Calculated properties

r2SCAN ΔSCF on r2SCAN+rVV10 geometries predicts that a C atom (bonded to 3 H and C; one of 2 alike) of intact adsorbed SiH3(NEt2) on Mo(110) (clean surface) (areal coverage of 0.89 per square nanometer) (remark: not checked against measurements; at best metastable, as a reacted form is lower) has an initial-state part of the C 1s shift (relative to C bonded to 3 H and C in gaseous SiH3(NEt2), after adding the adsorbate-free surface's work function) of 1.04 eV.

r2SCAN ΔSCF on r2SCAN+rVV10 geometries gives a C atom (in C3H9Si; bonded to 3 H and Si; one of 3 alike) of the adsorbed product of the step N-H* + SiMe3(NMe2) → N-SiMe3* + HNMe2 on β-Si3N4(10-10) with 4.5 NH2 and 4.5 NH per nm² (coverage 0.76 per nm²) (remark: not checked against measurements; the product may have lower forms) a C 1s core-electron binding-energy shift excluding final-state relaxation, relative to C coordinated by 3 H and Si in gas-phase SiMe₃(NMe₂) of 0.01 eV.

r2SCAN ΔSCF on r2SCAN+rVV10 geometries gives a C atom (in CHFeO2; bonded to H and 2 O) of the adsorbed product of the step O-Fe(C5H5)* + HCOOH → O-Fe(O2CH)* + CpH (earlier: FeCp2 binds at O-H and loses Cp as CpH) on (101) face of alpha-cristobalite SiO2 carrying 4.9 hydroxyls per square nanometre as single silanols (areal coverage of 0.61 per square nanometer) (remark: not checked against measurements; the product may have lower forms) a ΔE_B^IS(C 1s) with respect to C bound to H and 2 O in gaseous HCOOH of 0.27 eV.

r2SCAN ΔSCF on r2SCAN+rVV10 geometries predicts that a C atom (bonded to O and Co, and to O of the surface) of intact adsorbed Co(CO)3(NO) on (-111)-oriented monoclinic HfO2 after surface hydroxylation (2.3 × 10¹⁴ terminal and 2.3 × 10¹⁴ bridging OH groups/cm²) (areal coverage of 0.76 per square nanometer) (remark: not checked against measurements; a bond of the surface opens) has a C 1s initial-state CLS relative to the C bonded to O and Co in the free Co(CO)3(NO) molecule of 0.27 eV.

r2SCAN ΔSCF on r2SCAN+rVV10 geometries predicts that a C atom (in C9H21O3Ti; bonded to H, O and 2 C; one of 3 alike) of the adsorbed product of the step O-H* + Ti(OiPr)4 → O-Ti(OiPr)3* + iPrOH on (0001)-oriented α-Al2O3 with its surface hydroxylated to 15.3 bridging OH per nm² (areal coverage of 0.73 per square nanometer) (remark: not checked against measurements; the product may have lower forms) has an initial-state part of the C 1s shift (relative to C bonded to H, O and 2 C in gaseous Ti(OiPr)4) of -0.64 eV.

r2SCAN ΔSCF on r2SCAN+rVV10 geometries gives a C atom (bonded to 3 H and C; C-C 1.53 Å) of intact adsorbed tBuNH2 on Ir(111)-(2×2)-O (θ = 1/4, fcc sites) (areal coverage of 0.98 per square nanometer) (remark: not checked against measurements) an initial-state part of the C 1s shift (relative to C bonded to 3 H and C in gaseous tBuNH2, 1.53 Å from its heavy neighbour, after adding the adsorbate-free surface's work function) of 1.66 eV.

r2SCAN ΔSCF on r2SCAN+rVV10 geometries gives a C atom (bonded to 3 H and N; one of 2 alike) of intact adsorbed SiH3(NMe2) on bare Al(111) (coverage 0.91 per nm²) (remark: not checked against measurements) an initial-state part of the C 1s shift (relative to C bonded to 3 H and N in gaseous SiH3(NMe2), after adding the adsorbate-free surface's work function) of 1.36 eV.

r2SCAN ΔSCF gives the hydrogen-vacancy pair (H_i–V_C) in cubic diamond (C) (charge -3, atom: C with 1 H at 1.11 Å and 3 C at 1.51 Å, 1.1 Å from the defect) (remark: such values missed their lab check; one k-point can split like atoms by about 0.3 eV) an initial-state contribution to the C 1s core-level shift relative to the perfect crystal of -4.23 eV and a final-state contribution to the C 1s core-level shift relative to the perfect crystal of 0.12 eV.

r2SCAN ΔSCF on r2SCAN+rVV10 geometries gives a C atom (in C5H13O2Si; bonded to 3 H and C) of reacted Si(nPr)(OMe)3 (split into C5H13O2Si (on W) and CH3O (on W)) on W(110) (clean surface) (areal coverage of 0.67 per square nanometer) (remark: not checked against measurements; other products may be lower) an initial-state part of the C 1s shift (relative to C bonded to 3 H and C in gaseous Si(nPr)(OMe)3, after adding the adsorbate-free surface's work function) of 0.95 eV.

r2SCAN ΔSCF on r2SCAN+rVV10 geometries gives a C atom (bonded to 2 O and C) of intact adsorbed acetic acid on wurtzite ZnO(10-10) bearing 11.9 F per nm² after fluorination (areal coverage of 0.75 per square nanometer) (remark: not checked against measurements; the surface is metastable, as it has a lower form) a ΔBE_initial-state(C 1s) vs. C bonded to 2 O and C in AcOH(g) of 2.04 eV.

r2SCAN ΔSCF on r2SCAN+rVV10 geometries predicts that a C atom (in C2H5Zn; bonded to 2 H, C and Zn) of reacted ZnEt2 (split into C2H5Zn (on Ta) and C2H5 (on Ta)) on Ta(110) (clean surface) (areal coverage of 0.81 per square nanometer) (remark: not checked against measurements; other products may be lower) has an initial-state part of the C 1s shift (relative to C bonded to 2 H, C and Zn in gaseous ZnEt2, after adding the adsorbate-free surface's work function) of 0.62 eV.

r2SCAN ΔSCF on r2SCAN+rVV10 geometries predicts that a C atom (in CHO2; bonded to H and 2 O) of reacted HCOOH (split into CHO2 (on Ti) and H (on O)) on bare rutile TiO2(110) (coverage 0.87 per nm²) (remark: not checked against measurements; other products may be lower) has a ΔE_B^IS(C 1s) with respect to C bound to H and 2 O in gaseous HCOOH of 1.27 eV.

r2SCAN ΔSCF predicts that the carbon-arsenic pair (C_As–As_B) in cubic BAs (charge -1, atom: C with 3 B at 1.63 to 1.68 Å and 1 As at 2.16 Å, part of the defect) (remark: such values missed their lab check; one k-point can split like atoms by about 0.3 eV) has an initial-state C 1s binding-energy shift with respect to the C_As defect with charge -1 of -0.25 eV.

r2SCAN ΔSCF on r2SCAN+rVV10 geometries predicts that a C atom (bonded to 3 H and N; one of 4 alike) of intact adsorbed Hf(NEtMe)4 on clean (010) face of orthorhombic NiSi (Pnma, shortest axis b) (areal coverage of 0.44 per square nanometer) (remark: not checked against measurements; the thin slab distorts; the surface is metastable, as it has a lower form) has an initial-state part of the C 1s shift (relative to C bonded to 3 H and N in gaseous Hf(NEtMe)4, a mean over 4 such atoms, after adding the adsorbate-free surface's work function) of 1.72 eV.

r2SCAN ΔSCF on r2SCAN+rVV10 geometries predicts that a C atom (bonded to O and Mo, and to O of the surface) of intact adsorbed Mo(CO)6 on adsorbate-free hexagonal La2O3(0001) (areal coverage of 0.83 per square nanometer) (remark: not checked against measurements; a bond of the surface opens) has an initial-state part of the C 1s shift (relative to C bonded to O and Mo in gaseous hexacarbonylmolybdenum) of -0.92 eV.

r2SCAN ΔSCF on r2SCAN+rVV10 geometries gives a C atom (in C5H7O2; bonded to O and 2 C; one of 2 alike) of reacted acetylacetone (enol) (split into C5H7O2 (on Zr) and H (on O)) on surface-hydroxylated m-ZrO2(-111) (4.5 OH_br/nm²) (areal coverage of 0.75 per square nanometer) (remark: not checked against measurements; other products may be lower) an initial-state part of the C 1s shift (relative to C bonded to O and 2 C in gaseous Hacac, C-O 1.25 Å, C-C 1.43 to 1.50 Å) of 0.30 eV.

r2SCAN ΔSCF on r2SCAN+rVV10 geometries predicts that a C atom (bonded to H, N and C; one of 2 alike) of intact adsorbed pyridine on dimerized (100) surface of Si0.5Ge0.5 with (2×1) periodicity and one chlorine atom adsorbed on each dimer atom (areal coverage of 0.82 per square nanometer) (remark: not checked against measurements; one random arrangement of the alloy; a bond of the surface opens) has an initial-state part of the C 1s shift (relative to C bonded to H, N and C in gaseous pyridine) of 2.71 eV.

r2SCAN ΔSCF on r2SCAN+rVV10 geometries gives a C atom (in C6H18N3Ti; bonded to 2 H, N and C; one of 2 alike) of the adsorbed product of the step N-Ti(NEtMe)3* + NH3 → N-Ti(NH2)(NEtMe)2* + HNEtMe (earlier: Ti(NEtMe)4 binds at N-H and loses NEtMe as HNEtMe) on TiN(111) with a full NH adlayer extending the nitrogen sublattice (areal coverage of 1.08 per square nanometer) (remark: not checked against measurements; an idealized termination; the product may have lower forms) an initial-state part of the C 1s shift (relative to C bonded to 2 H, N and C in gaseous Ti(NEtMe)4, after adding the adsorbate-free surface's work function) of -0.87 eV.